{"compound": "α-cristobalite SiO₂(101) with single silanols (one OH per surface Si) at 4.9 per nm²", "system": "reaction Hf-O-H* + ZrCl4 → Hf-O-ZrCl3* + HCl (next cycle's ligand exchange; following O-H* + HfCl4 → O-HfCl3* + HCl and then O-HfCl3* + H2O → O-HfCl2(OH)* + HCl and then O-HfCl2(OH)* + H2O → O-HfCl(OH)2* + HCl and then O-HfCl(OH)2* + H2O → O-Hf(OH)3* + HCl; the grafted Hf is bonded to one O and one OH of the surface), periodic surface cell, 1.63 nm²", "method": "HSE06-D3(BJ)//r2SCAN+rVV10", "remark": "not checked against measurements", "energy of adsorption before reaction, with negative values for bound states [eV]": -1.96}